DFT results

- Ca2Mg2SnGe (Imma): LDA energy of mixing from CaMgSn and CaMgGe in the P4/nmm structure 12.44 meV/atom